{"formula": "gas-phase reaction SiH2Br2 + HF → SiHFBr2 + H2", "xc": "transition-state theory on ωB97M(2)//PBE0-D3(BJ)", "remark": "not checked against measurements; the barrier from the reactants' complex may be much higher", "base-10 logarithm of the per-molecule reaction rate in s⁻¹ at 200 °C and p(co-reactant) = 100 Pa": -11.5, "base-10 logarithm of the per-molecule reaction rate in s⁻¹ at 300 °C and p(co-reactant) = 100 Pa": -8.9, "base-10 logarithm of the per-molecule reaction rate in s⁻¹ at 400 °C and p(co-reactant) = 100 Pa": -7.1}
{"formula": "am-SiO2 with a surface concentration of 4.1 Si-CH3 moieties per nm²", "case": "C atom (in C7H6O; bonded to H, O and C, and to C of the surface) of reacted benzaldehyde (turned into C8H9O (with CH3 from the slab, on Si)), coverage = 0.69/nm2", "xc": "r²SCAN+rVV10", "remark": "one small patch, and a learned potential made the glass; other products may be lower", "r(C-H) [Å]": 1.09, "r(C-O) [Å]": 1.43, "d(C–C) [Å]": 1.51, "C–C_surf bond length [Å]": 1.52, "z coordinate relative to the highest non-hydrogen atom of the slab without adsorbate [Å]": -1.0}
{"formula": "clean Si(111)-2×2 with adatoms", "case": "band of the symmetric Sn-H stretch of SnH3 bonded to Si (one mode per cell) at the reacting site after the step SnH4(g) → SnH3* + H* (at an adatom and the nearest rest atom (bare Si and bare Si)), cell covering 1.5 square nanometres", "xc": "GGA-PBEsol", "remark": "not checked against measurements; the product may have lower forms; rough, from few k-points", "IR band intensity per simulation cell (sum over both field directions parallel to the surface) [km/mol]": 0.3}
{"formula": "gaseous MoI5", "case": "name: molybdenum pentaiodide", "xc": "ωB97M-V//ωB97X-D3(BJ)", "proportion of Mo 4d character in the extra electron's orbital in the optimised anion structure [%]": 62, "proportion of I 5p character in the extra electron's orbital in the optimised anion structure [%]": 36, "RMS radius of the excess-electron orbital in the relaxed anion [Å]": 2.0}
{"formula": "slab model of the orthorhombic Pca21 HfO2 (101) surface (free-standing, 8 cation layers)", "case": "polarization axis c, -1.5% applied biaxial strain, adsorbate-free, faces identified by their as-cleaved polarity", "xc": "r²SCAN on r²SCAN+rVV10 geometries", "remark": "not checked against measurements", "E_bulk(parent crystal, same strain) − E_bulk(monoclinic P21/c, unstrained) [meV per cation]": 88.0}
{"formula": "a-In–Ga–Zn–O with cation ratio In:Ga:Zn = 2:2:1", "case": "O atom (bonded to 2 In and 1 Ga; 3.39 Å from the defect) at interstitial H (charge +1; as a hydroxyl; nearest metals Zn at 2.3 Å, In at 2.5 Å, Zn at 2.6 Å, In at 2.6 Å and In at 2.8 Å)", "xc": "r²SCAN", "remark": "such values missed their lab check; a learned potential made the glass", "C_Q(¹⁷O) [MHz]": 5.14, "quadrupolar asymmetry parameter ηQ": 0.55}
{"formula": "4H-SiC", "case": "W_C, 4H, 1×10²⁰ cm⁻³ of neutral W_C(h), relaxed off-center, W_i–V_C-like, isotropic average", "xc": "r²SCAN + T-matrix and Boltzmann transport", "remark": "this method missed its lab check", "lattice contribution to the thermal conductivity at 200 K [W/mK]": 143, "lattice contribution to the thermal conductivity at 400 K [W/mK]": 81.7, "lattice contribution to the thermal conductivity at 600 K [W/mK]": 62.0}
{"formula": "isolated neutral Na–Cu atom pair", "case": "lowest-lying electronic state obtained", "xc": "scalar-relativistic r²SCAN", "energy difference ΔE between the second-lowest and lowest electronic configurations found at a separation of 0.6 Å [eV]": 0.53, "energy difference ΔE between the second-lowest and lowest electronic configurations found at a separation of 0.7 Å [eV]": 0.12, "energy difference ΔE between the second-lowest and lowest electronic configurations found at a separation of 0.8 Å [eV]": 0.06, "energy difference ΔE between the second-lowest and lowest electronic configurations found at a separation of 0.9 Å [eV]": 0.20, "energy difference ΔE between the second-lowest and lowest electronic configurations found at a separation of 1 Å [eV]": 0.58, "energy difference ΔE between the second-lowest and lowest electronic configurations found at a separation of 1.1 Å [eV]": 0.95}